tetragonal Sr₂RuBiO₆ (space group P4/mmm) | DFT (r2SCAN) | near-Fermi-level density of states (DOS, window half-width ≈ 0.2 eV): 0.215 states/eV per atom | spin polarization near the Fermi level: -45.66 % | highest spin moment of any atom: 2.036 μ_B
hexagonal NiHI (space group P6₃/mmc), uniaxially strained by +1.5% along [0001] | DFT (PBE) (remark: doubtful) | near-Fermi-level density of states (DOS, window half-width ≈ 0.2 eV): 0.486 states/eV per atom